crystal  space group  system  method  remark  result
CdI2-type silicon disulfide  #164  uniaxial [11-20] strain of +2.25%, laterally clamped  PET-OMAD-S+D3(BJ) (machine-learned potential)  -  lowest zone-centre optic mode frequency (negative when imaginary) 247.2 1/cm
MgGa2Se2Te2  #5  -1% (100) biaxial strain  DFT (r2SCAN)  -  lowest zone-centre optic mode frequency (negative when imaginary) 61.33 1/cm; average high-frequency dielectric constant 6.800; n_avg (long-wavelength limit, mean over directions) 2.608
D019 MoIr3  -  -  PET-OMat-S (machine-learned potential)  -  lowest zone-centre optic mode frequency (negative when imaginary) 84.53 1/cm
Ba2H2O2ClBr  P3m1  on the lattice of Sr2H2O2ClBr  SevenNet-0 (machine-learned potential)  -  lowest zone-centre optic mode frequency (negative when imaginary) 31.94 1/cm
ZnInSn  P4/nmm  on the lattice of ZnInGa  hybrid DFT (HSE06)  -  lowest zone-centre optic mode frequency (negative when imaginary) -50.44 1/cm
SrCaNI  #166  -  DFT (LDA)  -  lowest zone-centre optic mode frequency (negative when imaginary) 52.66 1/cm
In2Ga3SbAs4  #160  -  DFT (r2SCAN)  -  lowest zone-centre optic mode frequency (negative when imaginary) 30.90 1/cm
platinum tin germanide Pt10SnGe  #2  -  MACE-MPA-0 (machine-learned potential)  -  lowest zone-centre optic mode frequency (negative when imaginary) 27.84 1/cm
Ca2AgInSe4  I-42m  -  PET-OMAD-S (machine-learned potential)  -  lowest zone-centre optic mode frequency (negative when imaginary) 40.28 1/cm; isotropic average of the lattice thermal conductivity tensor at room temperature 0.673 W m⁻¹ K⁻¹; κL perpendicular to c at room temperature 0.792 W m⁻¹ K⁻¹; lattice contribution to the c-axis thermal conductivity at room temperature 0.436 W m⁻¹ K⁻¹; lattice thermal conductivity (κxx + κyy + κzz)/3 at room temperature with one isotope per element 0.674 W m⁻¹ K⁻¹
In3BAsSb3  R3m  -  MACE-MPA-0 (machine-learned potential)  -  lowest zone-centre optic mode frequency (negative when imaginary) 30.20 1/cm
W4CuAgAl6  C2/m  -  MACE-MPA-0 (machine-learned potential)  -  lowest zone-centre optic mode frequency (negative when imaginary) 51.31 1/cm
SrCu4P2  R-3m  -  DFT (r2SCAN)  -  lowest zone-centre optic mode frequency (negative when imaginary) 67.96 1/cm
scandium monogermanide (ScGe)  #63  applied [001]–[100] shear of +4.5%  DFT (r2SCAN)  -  lowest zone-centre optic mode frequency (negative when imaginary) 114.7 1/cm
Hg2Zn3S2Te3  Imm2  -  PET-MAD-S 1.6 (machine-learned potential)  -  lowest zone-centre optic mode frequency (negative when imaginary) 11.20 1/cm
Ga4Al3PAs6  #160  uniaxial strain ε = -3% along [0001]  SevenNet-0 (machine-learned potential)  -  lowest zone-centre optic mode frequency (negative when imaginary) 33.83 1/cm
Cu2HgSiSe2Te2  #5  -  DFT-PBEsol  doubtful: differences from other cells or methods may come from unequal k-meshes, smearings or other settings  lowest zone-centre optic mode frequency (negative when imaginary) 34.68 1/cm